Task: estimate the RPBE result for Ta at the Σ5 (001) twist grain boundary in fcc Cu (1.56 solute atoms per nm²) (remark: the same calculation in r2SCAN missed its lab check).
Answer: min. E_seg, E(most stable segregation site) − E(most stable site in bulk Cu) -0.35 eV